Calculated properties

Formula	System	Method	Remark	Binding energy to the surface (negative if bound) [eV]
SiH$_{3}$(NiPr$_{2}$) on an AlN(0001) slab with NH$_{2}$ on three out of four top Al atoms and NH$_{3}$ on the others	associative (non-dissociative) adsorption at 1.00 nm⁻²	rev-vdW-DF2//r²SCAN+rVV10	not checked against measurements; the slab has an unscreened polarization field	-0.47